First-principles data

compound  space group  case  theory  remark  ΔE$_{f}$ [eV]
GaPtV$_{6}$  Pm$\bar{3}$  neutral vanadium-site vacancy (v$_{\mathrm{V}}$), 32-atom cell, from the pure elements  PET-OMAD-S (machine-learned potential)  -  2.4
In$_{6}$P$_{4}$AsSb  C2  neutral P-site vacancy (V$_{\mathrm{P}}$) (site 2 of 4), 36-atom cell, from the pure elements  DFT (r2SCAN)  -  2.7
Ir$_{3}$Ru$_{3}$V$_{2}$  Pm  neutral Ir-site vacancy (v$_{\mathrm{Ir}}$) (site 1 of 3), 32-atom cell, from the pure elements  SCAN+rVV10  doubtful: it includes the strain energy of another functional's geometry  3.4
Cu$_{11}$NiPt$_{4}$  Fmmm  neutral Cu-site vacancy (V$_{\mathrm{Cu}}$) (site 4 of 5), 32-atom cell, from the pure elements  r2SCAN+SOC  doubtful: it includes the strain energy of another functional's geometry  1.4
Sn$_{3}$Ge$_{2}$Si$_{2}$  P1  neutral Sn-site vacancy (V$_{\mathrm{Sn}}$) (next to 1 Ge and 3 Sn), 28-atom cell, from the pure elements  optPBE-vdW  doubtful: it includes the strain energy of another functional's geometry  0.4
La$_{3}$CaSe$_{4}$  Pm$\bar{3}$m  neutral Se-on-Ca antisite defect (Se$_{\mathrm{Ca}}$), 32-atom cell, from the pure elements  hybrid DFT (HSE06)  doubtful: it includes the strain energy of another functional's geometry  0.6
Al$_{5}$Ga$_{2}$PAs$_{6}$  Cm  neutral P-on-Ga antisite defect (P$_{\mathrm{Ga}}$) (next to 3 As and 1 P), 28-atom cell, from the pure elements  hybrid DFT (HSE06)  -  2.9
GeSb$_{2}$Te$_{4}$  Pbam  neutral Sb-on-Ge antisite defect (Sb$_{\mathrm{Ge}}$), 28-atom cell, from the pure elements  optB88-vdW  doubtful: it includes the strain energy of another functional's geometry  0.4
Sn$_{2}$Ge$_{7}$C$_{3}$  Cm  neutral Ge-site vacancy (V$_{\mathrm{Ge}}$) (site 1 of 7), 48-atom cell, from the pure elements  DFT (LDA)  doubtful: it includes the strain energy of another functional's geometry  2.3
Ti$_{4}$N$_{3}$  I4/mmm  neutral Ti-site vacancy (V$_{\mathrm{Ti}}$) (5-fold site), 35-atom cell, Ti-rich  PET-OMat-S (machine-learned potential)  -  4.1
Al$_{8}$HfSc$_{3}$  Cm  neutral Al-site vacancy (V$_{\mathrm{Al}}$) (site 4 of 4), 36-atom cell, from the pure elements  vdW-DF-cx  doubtful: it includes the strain energy of another functional's geometry  2.0
Zr$_{3}$Se$_{4}$Te$_{2}$  -  neutral Se-site vacancy (V$_{\mathrm{Se}}$) (site 1 of 2) in a sheet, 27-atom cell, from the pure elements  DFT-PBEsol  -  2.8